DFT (PBE) gives beta-NaFeO2-type MgSiN2 (uniaxially strained by +2% along [100]) a largest N–ligand distance in the first coordination shell of 1.784 Å and a mean lateral strain ε_lat of -0.500 %.